We ran r2SCAN+D3(BJ) on ZrSnS2Se2 (space group P-1) and found that its density of states within about 0.4 eV of the Fermi level is 0.146 states/eV per atom.

We ran HISS on CaY2Rh9 (space group C2/m) and found that its density of states within about 0.4 eV of the Fermi level is 0.557 states/eV per atom.

When AlB2-type ScB2 (space group P6/mmm) is calculated with AM05, the density of states within about 0.4 eV of the Fermi level is 0.302 states/eV per atom.

When a Mo-for-Zr substitution (Mo_Zr) in strontium zirconium aluminum oxide (Sr2ZrAlO6) (space group Fm-3m) (1 out of 4) is calculated with r2SCAN+SOC, the density of states within about 0.4 eV of the Fermi level is 0.318 states/eV per atom.

When magnesium silver silicide (Mg7AgSi4) (space group P-1) (close dopant pair) is calculated with DFT (LDA), the density of states within about 0.4 eV of the Fermi level is 0.268 states/eV per atom.

When the Nb-Co-Ir compound Nb2CoIr (space group Pmn21) is calculated with DFT (PBEsol), the density of states within about 0.4 eV of the Fermi level is 0.794 states/eV per atom.

When neutral interstitial Ni (Ni_i) in La-Ni-Zn compound La2Ni3Zn5 (space group P-4m2) (cell size N_atoms = 30) is calculated with DFT (r2SCAN), the density of states within about 0.4 eV of the Fermi level is 0.614 states/eV per atom.

When the Pu-In compound PuIn3 (space group Pm-3m) is calculated with DFT (LDA), the density of states within about 0.4 eV of the Fermi level is 1.604 states/eV per atom and the largest spin moment on one atom is 5.162 μB.